Simulation summary

DFT (PBEsol) predicts that the band of the bend of OH bonded to Si (mixed with the Si-O stretch of OH bonded to Si; motion of the slab's own bonds; the higher in wavenumber of 2 such; 2 modes per cell) at the reacting site before the step Al-O-H* + HfCl4 → Al-O-HfCl3* + HCl (earlier: AlMe3 monomer binds at O-H and loses Me as CH4, then H2O replaces the grafted group's Me with OH, releasing CH4 (twice)) on alpha-cristobalite SiO2 (101) surface carrying 4.9 × 10¹⁴ single silanols/cm² (simulation cell of 1.6 nm²) (remark: such values missed their lab check in r2SCAN+rVV10) has a harmonic wavenumber (intensity-weighted mean) of 973 cm-1.